When a neutral Pd vacancy defect (site 5 of 5) in WPd12In3 (P4/mmm) (cell size N_atoms = 32) is calculated with DFT (PBEsol), the density of states within about 0.4 eV of the Fermi level is 0.512 states/eV per atom.

When CsCl-type YIn is calculated with DFT (PBEsol), the density of states within about 0.4 eV of the Fermi level is 0.577 states/eV per atom.

We ran rVV10 on an Ir-for-In substitution (6-fold site) in In3Se4 (R-3m) (substitution level 1/12) and found that its density of states within about 0.4 eV of the Fermi level is 0.254 states/eV per atom.

We ran r²SCAN+SOC on a Zr-for-Ti substitution in L21 TiCu2Al (substitution level 1/8) and found that its density of states within about 0.4 eV of the Fermi level is 0.407 states/eV per atom.

We ran N12 on a neutral C interstitial in Hf2IrAl8 (P4/mmm) (33-atom cell) and found that its density of states within about 0.4 eV of the Fermi level is 0.372 states/eV per atom.

We ran HSE12s on a Be-for-Pd substitution (next to 2 Pd and 8 Ti) in Ti3Pd5 (P4/mmm) (dopant: Be, 20%) and found that its density of states within about 0.4 eV of the Fermi level is 0.381 states/eV per atom.

We ran r2SCAN meta-GGA on ZrTiB (Cm) and found that its density of states within about 0.4 eV of the Fermi level is 0.755 states/eV per atom, its shear modulus (Hill average) is 79.28 GPa, its Young's modulus (Hill average) is 199.3 GPa, its energy of mixing from Zr2B and Ti2B in the C2/m structure is 56.48 meV/atom, its Poisson's ratio (Hill average) is 0.257 and its longitudinal speed of sound in a polycrystal is 6.637 km/s.

When a neutral Hf vacancy defect (15-fold site) in Hf5Mo5Ge6 (P321) (cell size N_atoms = 32) is calculated with HSE06 hybrid DFT, the density of states within about 0.4 eV of the Fermi level is 0.390 states/eV per atom.

We ran DFT (PBEsol) on a neutral Ti-on-Al antisite defect (next to 8 Al and 4 Ti) in Ti4Al5 (I4/mmm) (cell size N_atoms = 27) and found that its density of states within about 0.4 eV of the Fermi level is 0.858 states/eV per atom.

We ran vdW-DF on vanadium aluminum carbide MAX phase (P6_3/mmc) and found that its density of states within about 0.4 eV of the Fermi level is 0.557 states/eV per atom.

When a Mo-for-W substitution (next to 8 W) in V3W5 (Im-3m) (substitution level 1/20) is calculated with r²SCAN+SOC, the density of states within about 0.4 eV of the Fermi level is 0.612 states/eV per atom.

We ran DFT-LDA on Sb substituting for Si (4-fold site) in Mo2CoNiSi2 (R3m) (1 in 8) and found that its density of states within about 0.4 eV of the Fermi level is 0.966 states/eV per atom.

We ran DFT (PBEsol) on In substituting for Ru in RuCoNi2Al4 (P4/mmm) (1 in 4) and found that its density of states within about 0.4 eV of the Fermi level is 0.494 states/eV per atom, its spin polarisation near the Fermi level is -3.71 %, its net spin moment of the cell is 1.961 μB and its largest spin moment on one atom is 0.507 μB.

We ran r2SCAN meta-GGA on Au2CuPbTe4 (Fmm2) and found that its density of states within about 0.4 eV of the Fermi level is 0.517 states/eV per atom.

We ran GFN1-xTB (tight binding) on a neutral Se-on-W antisite defect (site 2 of 3) in NbW3SSe7 (Pm) (cell size N_atoms = 24) and found that its density of states within about 0.4 eV of the Fermi level is 0.502 states/eV per atom.

When RuPt4NiSi4 (Pm) is calculated with vdW-DF3-opt1, the density of states within about 0.4 eV of the Fermi level is 0.426 states/eV per atom.